DFT results

At the LDA level, a sheet of MnP2SnS6 (C2) (1 layer) shows a me* of 3.07 m_0.